DFT results

1. Hf2ZrS2TeSe3 (Cm): HSE06+D3(BJ) (remark: doubtful: it includes the strain energy of another functional's geometry) ΔH_mix relative to Hf2ZrS2Se4 (C2/m) and Hf2ZrS2Te4 (C2/m) 8.999 meV per atom